First-principles data

SrTiO₃(110) [Pm3̄m]/CdZnTe₂(100) [P4̄m2] [zincblende (110)] junction
functional: r²SCAN+rVV10 with HSE06 band edges
valence offset (film less substrate): -2.38 eV
conduction offset (film less substrate): -0.575 eV

GeS(100) [Pnma]/ScAl₃N₄(010) [Cm] [wurtzite (11-20)] junction, coincidence cell 2
functional: r²SCAN+rVV10 with HSE06 band edges
valence offset (film less substrate): 2.13 eV
conduction offset (film less substrate): -1.22 eV

LaGaO₃(001) [Pnma]/AlSb(110) [F4̄3m] junction
functional: r²SCAN+rVV10 with HSE06 band edges
valence offset (film less substrate): -3.33 eV
conduction offset (film less substrate): 0.616 eV

Bi₂GeO₅(110) [Cmc2₁]/BaTiO₃(110) [P4mm] junction
functional: r²SCAN+rVV10 with HSE06 band edges
valence offset (film less substrate): 0.757 eV
conduction offset (film less substrate): 1.00 eV

BaS₃(101) [P4̄2₁m]/AgAuF₄(112) [I4/mcm] junction
functional: r²SCAN+rVV10 with HSE06 band edges
valence offset (film less substrate): 0.952 eV
conduction offset (film less substrate): 1.10 eV

InSe(0001) [R3m]/SrMg₂Sb₂(0001) [P3̄m1] junction
functional: r²SCAN+rVV10 with HSE06 band edges
valence offset (film less substrate): -1.35 eV
conduction offset (film less substrate): -1.52 eV

BaCu₂O₂(001) [I4₁/amd]/BaTiO₃(100) [Amm2] junction
functional: r²SCAN+rVV10 with HSE06 band edges
valence offset (film less substrate): 1.10 eV
conduction offset (film less substrate): 0.168 eV

BaF₂(111) [Fm3̄m]/InS(010) [Pnnm] junction
functional: r²SCAN+rVV10 with HSE06 band edges
valence offset (film less substrate): -5.16 eV
conduction offset (film less substrate): 1.78 eV

SnNb₂O₆(100) [C2/c]/SnO₂(101) [P4₂/mnm] junction
functional: r²SCAN+rVV10 with HSE06 band edges
valence offset (film less substrate): 3.09 eV
conduction offset (film less substrate): 2.72 eV

SeO₂(100) [P4₂/mbc]/ZnSiN₂(010) [Pna2₁] junction
functional: r²SCAN+rVV10 with HSE06 band edges
valence offset (film less substrate): -1.96 eV
conduction offset (film less substrate): -1.83 eV

AgAuF₄(112) [I4/mcm]/Ge(111) [Fd3̄m] junction
functional: r²SCAN+rVV10 with HSE06 band edges
valence offset (film less substrate): -1.82 eV
conduction offset (film less substrate): -0.192 eV

P-3m1 SrMg2Bi2(0001) on F-43m InP(111)B
functional: r²SCAN+rVV10 with HSE06 band edges
valence offset (film less substrate): 0.582 eV
conduction offset (film less substrate): -0.235 eV

RbSmSe₂(101̄4) [R3̄m]/MgO(100) [Fm3̄m] junction
functional: r²SCAN+rVV10 with HSE06 band edges
remark: 4f levels left out
valence offset (film less substrate): 1.86 eV
conduction offset (film less substrate): -2.32 eV

AlSb(111)B [F4̄3m]/BaAl₂O₄(0001) [P6₃22] junction
functional: r²SCAN+rVV10 with HSE06 band edges
valence offset (film less substrate): 3.51 eV
conduction offset (film less substrate): -0.571 eV

ZnSnSb₂(101) [I4̄2d]/ZnF₂(100) [P4₂/mnm] junction
functional: r²SCAN+rVV10 with HSE06 band edges
valence offset (film less substrate): 5.53 eV
conduction offset (film less substrate): -0.257 eV

YPtSb(100) [F4̄3m]/InGaO₃(101̄2) [P6₃/mmc] junction
functional: r²SCAN+rVV10 with HSE06 band edges
valence offset (film less substrate): 3.89 eV
conduction offset (film less substrate): 1.24 eV

Ge(110) [Fd3̄m]/InP(100) [F4̄3m] junction, coincidence cell 2
functional: r²SCAN+rVV10 with HSE06 band edges
valence offset (film less substrate): 0.990 eV
conduction offset (film less substrate): 0.279 eV
observed: the interface of Ge with InP: valence band offset 0.64 eV (in size, photoemission), conduction band offset 0.04 eV (in size, (110) face, amorphous Ge overlayer, photoemission)

GaSb(100) [F4̄3m]/InP(100) [F4̄3m] junction, coincidence cell 2
functional: r²SCAN+rVV10 with HSE06 band edges
valence offset (film less substrate): 1.04 eV
conduction offset (film less substrate): 0.268 eV

Fm-3m PbS(100) on R-3m NaRhO2(10-14)
functional: r²SCAN+rVV10 with HSE06 band edges
valence offset (film less substrate): 0.347 eV
conduction offset (film less substrate): -2.46 eV

BaSe₃(100) [P4̄2₁m]/BaTiO₃(110) [P4mm] junction
functional: r²SCAN+rVV10 with HSE06 band edges
valence offset (film less substrate): 1.87 eV
conduction offset (film less substrate): 0.447 eV

Fm-3m RbF(100) on R-3m NaLuS2(10-14)
functional: r²SCAN+rVV10 with HSE06 band edges
valence offset (film less substrate): -4.67 eV
conduction offset (film less substrate): -0.179 eV

KYS₂(0001) [R3̄m]/BaO₂H₂(001) [P2₁/c] junction
functional: r²SCAN+rVV10 with HSE06 band edges
valence offset (film less substrate): 1.74 eV
conduction offset (film less substrate): -1.48 eV

SrHBr(001) [P4/nmm]/Si(110) [Fd3̄m] junction, coincidence cell 2
functional: r²SCAN+rVV10 with HSE06 band edges
valence offset (film less substrate): -1.60 eV
conduction offset (film less substrate): 2.06 eV

InGaO₃(101̄2) [P6₃/mmc]/AgInO₂(011̄2) [R3̄m] junction
functional: r²SCAN+rVV10 with HSE06 band edges
valence offset (film less substrate): -1.35 eV
conduction offset (film less substrate): 0.329 eV